Computed values

ordered Sc4.5Al1.5N (0001) (P-3m1), Sc3Al termination above N, Sc3Al and N by r2SCAN => surface energy 1.30 J/m²
monoclinic HfO2 (P21/c), Nb on Hf's site next to a vacancy of Hf by HSE06 (remark: the host may rearrange around Nb_Hf–v_Hf(+1); Nb_Hf–v_Hf can rearrange into a lower defect; shallow levels aren't counted) => highest stable charge 1 e
CaZn3O4 (calcium zinc oxide) (Cm), Li replacing Ca (Li_Ca) by HSE06 => transition level above valence band (+1/0) 0.82 eV, transition level below conduction band (+1/0) 2.20 eV, transition level above valence band (0/-1) 0.90 eV, transition level below conduction band (0/-1) 2.13 eV
CsNb4Br11 (cesium niobium bromide) (Pmma), S replacing Br (S_Br), crystallographic position 4j, x/a = 0.09, y/b = 0.5, z/c = 0.22 by r2SCAN+rVV10 with HSE06 band edges => transition level above valence band (+1/0) 0.05 eV, transition level below conduction band (+1/0) 1.04 eV, transition level above valence band (0/-1) 0.88 eV, transition level below conduction band (0/-1) 0.21 eV